DFT results

With hybrid DFT (HSE06), we obtain for a film, in (100) orientation, of TiWCu (approximately 8 Å thick, indexed in the unit cell of the ordered structure) an average DOS within approximately ±0.2 eV of the Fermi level of 0.681 states/eV per atom.